Calculated properties

LAK on r2SCAN geometries run on amorphous In-Ga mixed oxide with a molar In-to-Ga ratio of 3:1, In atom (bonded to 6 O at 2.01 to 2.38 Å), defect-free quenched configuration #5 (remark: such values missed their lab check, which had only other elements; a learned potential made the glass) finished: ¹¹⁵In quadrupolar coupling constant C_Q = -325 MHz
HSE06 hybrid DFT run on C_Te + V_Te pair on opposite faces of a free-standing 2H-MoTe2 monolayer (remark: the defect holds the carrier little better than the perfect sheet does; such values missed their lab check) finished: ε(1−/2−) − Ev = 1.76 eV, Ec − ε(1−/2−) = -0.19 eV, position of the -1/-2 defect transition level relative to E_vac = -3.46 eV
LAK on r2SCAN geometries run on amorphous Ga-Zn oxide (Ga:Zn = 2:1), O atom (bonded to 2 Ga and 1 Zn at 1.81 to 1.99 Å) (the lower in coupling of 2 such), defect-free, quenched sample 6 (remark: such values missed their lab check; a learned potential made the glass; the sign means little, as η is near 1) finished: oxygen-17 quadrupolar coupling C_Q = -2.33 MHz
r2SCAN on HSE06 geometries run on beta-Si3N4, Ir_i, charge -2, spin 1/2, about C3h symmetry, nucleus: Si with 4 N at 1.73 to 1.75 Å, 3.09 Å from the atom with the most spin, mean of 6 alike (remark: this charge is never the stable one) finished: N↑ − N↓ in the atom's Voronoi cell = 0.000 electrons
a mean-field microkinetic model on rev-vdW-DF2 (worse than guessing on published processes) run on thermal ALD of Ir on Ir(211) from Ir(CH2CHCHCH2)Cp, then O3, then H2, doses: 10 Pa for 2 s then 100 Pa for 10 s then 100 Pa for 10 s, with 5 s purges (remark: this model missed its lab check; every site acts as a step edge in the model; the precursor already loosens a ligand as it lands; the model has no sink for the precursor's carbon, so any that stays limits growth; no growth of Ir; that may be false, as this functional puts deposition too far uphill) finished: net growth per cycle (GPC) of Ir at 100 °C = 0.0080 atoms/nm², net growth per cycle (GPC) of Ir at 200 °C = 0.00 atoms/nm²
r2SCAN+rVV10 run on substrate-free HfO2 film with a thickness of 8 cation layers, cut parallel to the (101) plane of the polar Pca21 crystal, ε_biaxial = +1.5%, bare slab, polar axis ∥ [001] (remark: not checked against measurements; it may have no barrier to the lower form; only metastable; the k-mesh can miss a band edge) finished: ionization potential E_vac − E_VBM at the positively polarized surface = 5.13 eV, electron affinity E_vac − EC on the side with negative bound polarization charge = 3.45 eV, calculated band gap Eg (counting any surface states) = 3.29 eV
DD-r2SCAN run on zinc-blende CdTe (F-43m), Sb on Cd's site, net spin 0 μB at charge +1 and 1 μB at charge 0 (remark: one vibration describes it poorly; such barriers missed their lab check, and real ones can be far lower) finished: classical e⁻ capture barrier (CCD curve crossing, q_initial = +1) = 0.06 eV
r2SCAN+rVV10//rev-vdW-DF2 run on reaction Ni(CH2CHCH2)(Cp)* → Ni(CH2CHCH2)* + (Cp)* on Ni-terminated δ-Ni2Si(100) (axes b < a < c) precovered with 4.8 I per nm², slab cell with a surface area of 1.05 nm² (remark: the same calculation in rev-vdW-DF2 missed its lab check on clean surfaces' barriers; the layer rearranges into a higher form than its reference, and a lower one may exist; it binds differently on the clean surface) finished: transition-state destabilisation relative to the clean surface, both energies referenced to the gas (positive = less stable) = 3.32 eV
HSE06 hybrid DFT run on near-interface H interstitial in the o-HfO2(100)/a-SiO2 stack, 6.1 Å into orthorhombic HfO2 from interface 2, bonded to 1 O in charge state +1 and to 2 Hf in charge state -1 (remark: one site in one model; a metastable level; the H stays a proton, with its electrons on the stack's own atoms; this method missed its lab check; includes rebonding) finished: vertical 0→-1 CTL above the VBM of o-HfO2 = 6.00 eV, relaxation energy after the vertical transition from charge 0 to -1 = 3.61 eV, vertical -1→0 CTL above the VBM of o-HfO2 = 0.55 eV, relaxation energy after the vertical transition from charge -1 to 0 = 1.84 eV, ΔQ between the relaxed geometries of charge states 0 and -1 = 8.3 amu^½ Å
DFT (PBEsol) run on wurtzite AlN containing 16.7 at.% iron relative to total cations, cell relaxed to zero stress, single Al40Fe8N48 SQS, all units switched together via the layered hexagonal phase (remark: not checked against measurements; an electronic state is unsure) finished: energy barrier to polarisation reversal, ΔEb = 135.5 meV per formula unit, energy offset of the reversed-polarization state from the starting state, without dopant migration = 0.0 meV per formula unit
LAK on r2SCAN geometries run on amorphous In-Zn oxide (In:Zn = 1:5), O atom (bonded to 2 In and 1 Zn; 3.94 Å from the defect) at interstitial H (charge -1; as a hydroxyl; nearest metals Zn at 2.4 Å, Zn at 2.4 Å, In at 2.6 Å, Zn at 2.7 Å and In at 2.9 Å) (remark: such values missed their lab check; a learned potential made the glass; it may ionize in a larger cell; metals trap two of the electrons, and in HSE06 such forms are almost never as stable as charge +1) finished: oxygen-17 quadrupolar coupling C_Q = 4.41 MHz
HSE06 on r2SCAN+rVV10 geometries run on scandium- and chlorine-doped ZrO2 in the nonpolar Pbcn o-phase (6.25% of cation sites and 3.12% of anion sites, respectively), no applied stress, one SQS realization with cell contents Zr30Sc2O62Cl2 (remark: not checked against measurements) finished: highest occupied level relative to that of the polar Pca2_1 phase, aligned at the anions = -0.28 eV, CBM position referenced to the CBM of the polar Pca21 phase, using anion alignment = 0.18 eV
optB86b-vdW run on bilayer of α-In2Se3-type Ga2Te3 (fourfold side down) on α-In2Se3-type Ga2Te3 (fourfold side up) in AcBbA BaAcB stacking, anion positions in capital letters, lowest atomic plane first (remark: not checked against measurements; rough, as the gap is nearly or fully closed; a layer's own planes slip at some shifts, so it may keep its form only by symmetry) finished: rigid-layer shear mode frequency = 10.6 cm⁻¹, LB mode frequency (rigid-layer approximation) = 19.4 cm⁻¹
r2SCAN+rVV10 run on (101) surface of α-cristobalite SiO2 with 4.9 Q³ silanols/nm², band of the antisymmetric Mo-Cl stretch of Cl bonded to Mo (the higher in wavenumber of 2 such; one mode per cell) at the reacting site after the step O-MoCl4* + SiH4 → O-MoHCl3* + SiH3Cl (earlier: MoCl5 binds at O-H and loses Cl as HCl), 1.6 nm² per periodic cell (remark: not checked against measurements; noisy force constants; the product may have lower forms; less sure, as it couples to atoms that were held) finished: out-of-plane IR intensity per cell = 0.6 km/mol
DD-r2SCAN run on β-Ga2O3 (C2/m), V_Ga–Ca_Ga center, Ga sites: CN = 4 to O, d_avg = 1.84 Å, and CN = 6 to O, d_avg = 2.00 Å, M = 0 μB (q = -2), 1 μB (q = -3), metastable at q = -2 (remark: one charge is never the lowest (negative U); may be a broken-symmetry spin state; the pair isn't bound at some charges; an unsure charge correction; such values missed their lab check) finished: relaxation energy in charge state -2, from the equilibrium geometry of charge state -3 = 1.34 eV, Huang–Rhys factor in charge state -2, starting from the geometry of charge state -3 = 32, effective vibrational energy ħΩ of the charge -2 state along the -2/-3 configuration coordinate = 37 meV, relaxation energy in charge state -3, from the equilibrium geometry of charge state -2 = 1.47 eV, Huang–Rhys factor in charge state -3, starting from the geometry of charge state -2 = 32, effective vibrational energy ħΩ of the charge -3 state along the -2/-3 configuration coordinate = 41 meV
DD-PBE0 on HSE06 geometries run on HfZrO4 (Pc), C on O's site next to Ta on Hf's site, polar orthorhombic phase, Hf and Zr in alternate (001) planes, charge 0, spin 1/2, on the O site with 2 Hf and 1 Zr at a mean 2.11 Å, about C1 symmetry, nucleus: Ta with 1 C at 1.97 Å and 6 O at 2.04 to 2.26 Å, part of the defect, 1.97 Å from the atom with the most spin (remark: this charge is never the stable one) finished: N↑ − N↓ in the atom's Voronoi cell = 0.070 electrons
r2SCAN+rVV10 run on initially bare GaN(10-10), after adsorbing 8.1 Cl per nm², 0.99 nm² cell (remark: a rebuilt layer, which a real surface needn't reach) finished: ΔE_vac vs. the unmodified surface (referenced to the potential deep in the slab) = 2.05 eV
rev-vdW-DF2 run on reaction RhCl(CO)2* → RhCl(CO)* + CO* on Si-terminated MnP-type RhSi(011) (axes b < a < c) precovered with 20.2 Rh per nm², slab cell with a surface area of 1.58 nm² (remark: this method missed its lab check on clean surfaces' barriers; the surface itself rearranges; an adsorbed state may be short-lived; it may split as it lands) finished: activation energy (Ea) relative to the adsorbed reactant state = 0.16 eV
collision-limit rate theory on PBE0-D3(BJ)//ωB97X-D3(BJ) run on gas-phase ligand exchange NiCl2 + (CH3)3CNH2 → Ni((CH3)3CNH)Cl + HCl (remark: the same calculation in ωB97M-V missed its lab check on rates; no saddle was found, and the real rate may be far lower; the pair may be trapped as a complex) finished: log10 of an upper limit on the rate constant (cm³ molecule⁻¹ s⁻¹) at 100 °C in the high-pressure limit = -17.5, log10 of an upper limit on the rate constant (cm³ molecule⁻¹ s⁻¹) at 200 °C in the high-pressure limit = -15.8, log10 of an upper limit on the rate constant (cm³ molecule⁻¹ s⁻¹) at 300 °C in the high-pressure limit = -14.7, log10 of an upper limit on the rate constant (cm³ molecule⁻¹ s⁻¹) at 400 °C in the high-pressure limit = -13.9
harmonic transition-state theory on RPBE//rev-vdW-DF2 run on the reaction Si2H6* → SiH3SiH2* + H* on Si-terminated IrSi(011) (axes b < a < c) precovered with 4.4 PF3 per nm², 1.57 nm² cell (remark: the saddle has no imaginary mode on a rigid slab; the reactant is unbound in this method, so this means little) finished: log10(k1/s⁻¹), forward step, T = 200 °C = 0.1, log10(k1/s⁻¹), forward step, T = 300 °C = 1.7, log10(k1/s⁻¹), forward step, T = 400 °C = 2.8
harmonic transition-state theory on r2SCAN+rVV10//rev-vdW-DF2 run on elementary step Si3H8(ads) → SiH3SiHSiH3(ads) + H(ads) on CsCl-structured RuSi(110) terminated by both Ru and Si, at PF3 precoverage of 3.1 nm⁻², slab cell with a surface area of 0.97 nm² (remark: the same calculation in rev-vdW-DF2 missed its lab check on clean surfaces' barriers; an adsorbate has partly split; an adsorbed state may be short-lived) finished: base-10 logarithm of the per-site reverse rate constant in s⁻¹ at 300 °C and unit coverages = 5.7
r2SCAN+rVV10 run on a shorted capacitor of tetragonal (P4mm) PbTiO3 (001) between Fe(001) electrodes, 17 cation planes thick, ending in PbO, bcc Fe strained to fit the film, abrupt single-domain model (remark: not checked against measurements) finished: algebraically smaller principal strain of the electrode made commensurate with the film (compression negative) = -4.0 %, highest eigenvalue of the in-plane strain tensor of the electrode matched to the film (tension positive) = -4.0 %
HSE06 on r2SCAN geometries run on amorphous In-Zn oxide (In:Zn = 1:2), Zn atom (bonded to 4 O; 2.52 Å from the defect) at interstitial H (charge +1; as a hydroxyl; nearest metals Zn at 2.5 Å, In at 2.6 Å, Zn at 2.6 Å, Zn at 2.6 Å and In at 3.0 Å) (remark: such values missed their lab check; a learned potential made the glass; includes a lasting rearrangement of the glass) finished: ⁶⁷Zn C_Q = 26.8 MHz
r2SCAN-D4//ωB97X-D3(BJ) run on gas-phase ligand-exchange reaction MoOF4 + Al(C2H5)3 → MoO(C2H5)F3 + Al(C2H5)2F (remark: not checked against measurements) finished: molar reaction enthalpy ΔrH at T = 298 K = -87.8 kJ mol⁻¹